Pt on the Al site in α-alumina (net spin 1 μB at charge -2 and 0 μB at charge -3) was studied in DD-r2SCAN (remark: one charge is never the lowest (negative U)), where its mass-weighted displacement ΔQ between the charge states (-2/-3) equals 5.26 amu^½ Å and its largest displacement of an atom between the charge states (-2/-3) equals 0.34 Å.